Calculated properties

Within r²SCAN, a Zr2Si/Si(111) stack, with interfacial Pt is found to have an interfacial energy γ of 0.19 J m-2. In in W at 750 K was studied in r²SCAN, where its grain-boundary segregation free energy ΔG_seg equals -1.384 eV, its E_seg,min equals -1.665 eV and its ΔV per solute atom equals 3.469 Å3. the MnAs(10-10)/SrNb2O6(010) interface was studied in r2SCAN+rVV10, where its minimum interfacial distance equals 1.90 Å and its interfacial dipole equals 0.84 eV. Within HSE06 with spin–orbit coupling, the In0.9375Ga0.0625As0.75Sb0.25–InAs heterointerface on InAs(001) is found to have a conduction band step from In0.9375Ga0.0625As0.75Sb0.25 to InAs of -0.068 eV, a valence band step from InAs to In0.9375Ga0.0625As0.75Sb0.25 of 0.291 eV, a calculated E_g(In0.9375Ga0.0625As0.75Sb0.25) of 0.077 eV and a calculated E_g(InAs) of 0.300 eV. LaS on N-terminated diamond(001) was studied in r²SCAN, where its interfacial energy γ equals 1.84 J m-2. Within r2SCAN+rVV10, the Nb3Si2(100)/HoAuSn(110) interface is found to have a minimum interfacial distance of 2.65 Å and an interfacial dipole of -0.59 eV. Within r2SCAN with HSE06 band edges, a VZn3/Si(111) stack (remark: this method failed its lab check) is found to have an E_c − E_F at the interface of 0.56 eV and an E_F − E_v at the interface of 0.56 eV. Within r2SCAN+rVV10, the YAlO3(001)/α-W(110) interface (remark: this method missed its lab check) is found to have an out-of-plane ε_∞ of the film of 3.94.